Within DFT-PBEsol, Rb2AuCl in R-3m is found to have a volume per atom of 38 Å3/atom. the In-Al compound InAl2 in I4/mmm, tetragonal was studied in optB86b-vdW, where its density of electronic states g(E) within roughly 0.2 eV on either side of the Fermi level equals 0.452 states/eV per atom. ordered NbRhSb0.25As0.75 in P-43m, cubic was studied in DFT (r2SCAN) (remark: without LO-TO splitting), where its highest optical phonon frequency at Γ equals 241 cm⁻¹. magnesium titanium oxide (Mg6TiO8) in Fm-3m, cubic was studied in SevenNet-0 (machine-learned potential), where its volume per atom equals 10 Å3/atom.